DFT results

Formula  Space group  Theory  Result
W3O8  Cmmm  r²SCAN+U  ε2 at 0.5 eV excluding the intraband (Drude) term 3.6; ε2 at 0.75 eV excluding the intraband (Drude) term 4.2; ε2 at 1 eV excluding the intraband (Drude) term 4.6; ε2 at 1.25 eV excluding the intraband (Drude) term 3.7; ε2 at 1.5 eV excluding the intraband (Drude) term 2.4; ε2 at 2 eV excluding the intraband (Drude) term 1.0
HfZr3Zn4  P4/mmm  r2SCAN  ε2 at 0.5 eV excluding the intraband (Drude) term 52; ε2 at 0.75 eV excluding the intraband (Drude) term 40; ε2 at 1 eV excluding the intraband (Drude) term 30; ε2 at 1.25 eV excluding the intraband (Drude) term 24; ε2 at 1.5 eV excluding the intraband (Drude) term 24; ε2 at 2 eV excluding the intraband (Drude) term 28
TlAg2TeBr8  P2/m  r²SCAN+rVV10  ε2 at 3 eV excluding the intraband (Drude) term 7.4; ε2 at 5 eV excluding the intraband (Drude) term 2.4
BaIrBi3  Pmn21  r²SCAN+rVV10  ε2 at 0.5 eV excluding the intraband (Drude) term 55; ε2 at 0.75 eV excluding the intraband (Drude) term 31; ε2 at 1 eV excluding the intraband (Drude) term 28; ε2 at 1.25 eV excluding the intraband (Drude) term 24; ε2 at 1.5 eV excluding the intraband (Drude) term 20; ε2 at 2 eV excluding the intraband (Drude) term 19
Sc2CuSe  Cmcm  r2SCAN  ε2 at 0.5 eV excluding the intraband (Drude) term 65; ε2 at 0.75 eV excluding the intraband (Drude) term 34; ε2 at 1 eV excluding the intraband (Drude) term 27; ε2 at 1.25 eV excluding the intraband (Drude) term 20; ε2 at 1.5 eV excluding the intraband (Drude) term 12; ε2 at 2 eV excluding the intraband (Drude) term 7.3
Lu7Ni2Te2  Imm2  r2SCAN  ε2 at 3 eV excluding the intraband (Drude) term 10; ε2 at 5 eV excluding the intraband (Drude) term 8.1
LaY2MgO  P4/mmm  r2SCAN  ε2 at 0.5 eV excluding the intraband (Drude) term 40; ε2 at 0.75 eV excluding the intraband (Drude) term 26; ε2 at 1 eV excluding the intraband (Drude) term 21; ε2 at 1.25 eV excluding the intraband (Drude) term 18; ε2 at 1.5 eV excluding the intraband (Drude) term 20; ε2 at 2 eV excluding the intraband (Drude) term 22
KPu2F6  I4/mmm  r²SCAN+U  ε2 at 3 eV excluding the intraband (Drude) term 0.65; ε2 at 5 eV excluding the intraband (Drude) term 0.40
Ca2Cu4As3P  P-4m2  r2SCAN  ε2 at 0.5 eV excluding the intraband (Drude) term 49; ε2 at 0.75 eV excluding the intraband (Drude) term 23; ε2 at 1 eV excluding the intraband (Drude) term 16; ε2 at 1.25 eV excluding the intraband (Drude) term 7.4; ε2 at 1.5 eV excluding the intraband (Drude) term 5.0; ε2 at 2 eV excluding the intraband (Drude) term 4.3
Sr4Pd2Ag5  P2/m  r2SCAN  ε2 at 3 eV excluding the intraband (Drude) term 5.8; ε2 at 5 eV excluding the intraband (Drude) term 3.0
ScPdCu  Cmcm  r2SCAN  ε2 at 0.5 eV excluding the intraband (Drude) term 95; ε2 at 0.75 eV excluding the intraband (Drude) term 42; ε2 at 1 eV excluding the intraband (Drude) term 22; ε2 at 1.25 eV excluding the intraband (Drude) term 17; ε2 at 1.5 eV excluding the intraband (Drude) term 14; ε2 at 2 eV excluding the intraband (Drude) term 11
ScCu2Al2  I4/mmm  r2SCAN  ε2 at 3 eV excluding the intraband (Drude) term 15; ε2 at 5 eV excluding the intraband (Drude) term 8.3
WPt5Zn4  P4/mmm  r2SCAN  ε2 at 0.5 eV excluding the intraband (Drude) term 69; ε2 at 0.75 eV excluding the intraband (Drude) term 53; ε2 at 1 eV excluding the intraband (Drude) term 45; ε2 at 1.25 eV excluding the intraband (Drude) term 34; ε2 at 1.5 eV excluding the intraband (Drude) term 23; ε2 at 2 eV excluding the intraband (Drude) term 20
SrPd6As2  P4/mmm  r2SCAN  ε2 at 0.5 eV excluding the intraband (Drude) term 56; ε2 at 0.75 eV excluding the intraband (Drude) term 61; ε2 at 1 eV excluding the intraband (Drude) term 34; ε2 at 1.25 eV excluding the intraband (Drude) term 25; ε2 at 1.5 eV excluding the intraband (Drude) term 23; ε2 at 2 eV excluding the intraband (Drude) term 16
Pd5Cu7  C2/m  r2SCAN  ε2 at 3 eV excluding the intraband (Drude) term 10; ε2 at 5 eV excluding the intraband (Drude) term 5.9
Y2IrZn  P21/m  r2SCAN  ε2 at 0.5 eV excluding the intraband (Drude) term 82; ε2 at 0.75 eV excluding the intraband (Drude) term 50; ε2 at 1 eV excluding the intraband (Drude) term 36; ε2 at 1.25 eV excluding the intraband (Drude) term 27; ε2 at 1.5 eV excluding the intraband (Drude) term 19; ε2 at 2 eV excluding the intraband (Drude) term 13
WB4  P63/mmc  r2SCAN  ε2 at 3 eV excluding the intraband (Drude) term 8.6; ε2 at 5 eV excluding the intraband (Drude) term 11
Mg3Rh5B2  P4/mbm  r2SCAN  ε2 at 0.5 eV excluding the intraband (Drude) term 49; ε2 at 0.75 eV excluding the intraband (Drude) term 42; ε2 at 1 eV excluding the intraband (Drude) term 27; ε2 at 1.25 eV excluding the intraband (Drude) term 18; ε2 at 1.5 eV excluding the intraband (Drude) term 17; ε2 at 2 eV excluding the intraband (Drude) term 14
Y2HfAlN  P4/mmm  r2SCAN  ε2 at 0.5 eV excluding the intraband (Drude) term 0.60; ε2 at 0.75 eV excluding the intraband (Drude) term 1.1; ε2 at 1 eV excluding the intraband (Drude) term 5.7; ε2 at 1.25 eV excluding the intraband (Drude) term 12; ε2 at 1.5 eV excluding the intraband (Drude) term 20; ε2 at 2 eV excluding the intraband (Drude) term 23
Ta2CTe2  P-3m1  r²SCAN+rVV10  ε2 at 3 eV excluding the intraband (Drude) term 14; ε2 at 5 eV excluding the intraband (Drude) term 9.7
Pd6Sn2As  P-62m  r2SCAN  ε2 at 3 eV excluding the intraband (Drude) term 10; ε2 at 5 eV excluding the intraband (Drude) term 7.1
HfAu4Zn2  R-3m  r2SCAN  ε2 at 0.5 eV excluding the intraband (Drude) term 87; ε2 at 0.75 eV excluding the intraband (Drude) term 78; ε2 at 1 eV excluding the intraband (Drude) term 46; ε2 at 1.25 eV excluding the intraband (Drude) term 32; ε2 at 1.5 eV excluding the intraband (Drude) term 20; ε2 at 2 eV excluding the intraband (Drude) term 17
Mg2FeRh3  P4/mmm  r2SCAN  ε2 at 0.5 eV excluding the intraband (Drude) term 38; ε2 at 0.75 eV excluding the intraband (Drude) term 36; ε2 at 1 eV excluding the intraband (Drude) term 33; ε2 at 1.25 eV excluding the intraband (Drude) term 27; ε2 at 1.5 eV excluding the intraband (Drude) term 28; ε2 at 2 eV excluding the intraband (Drude) term 20
Zr8Sn  I4/mmm  r2SCAN  ε2 at 3 eV excluding the intraband (Drude) term 17; ε2 at 5 eV excluding the intraband (Drude) term 7.5